At the DFT-r2SCAN level, LaThTaN$_{4}$ [I4mm] shows an average net Bader charge per La atom of 1.86 e, an average net Bader charge per Th atom of 2.48 e, an average net Bader charge per Ta atom of 2.60 e and an average net Bader charge per N atom of -1.74 e. According to DFT-r2SCAN, Ba$_{7}$Sr$_{2}$Ag$_{2}$ [Cm] has an average net Bader charge per Ba atom of 0.58 e, an average net Bader charge per Sr atom of -0.30 e and an average net Bader charge per Ag atom of -1.70 e. According to DFT-r2SCAN, YCoGe [Pnma] has an average net Bader charge per Y atom of 1.61 e, an average net Bader charge per Co atom of -0.51 e and an average net Bader charge per Ge atom of -1.10 e. At the DFT-r2SCAN level, Mo4InGaC2 [P-6m2] shows an average net Bader charge per Mo atom of 0.83 e, an average net Bader charge per In atom of -0.12 e, an average net Bader charge per Ga atom of -0.26 e and an average net Bader charge per C atom of -1.48 e.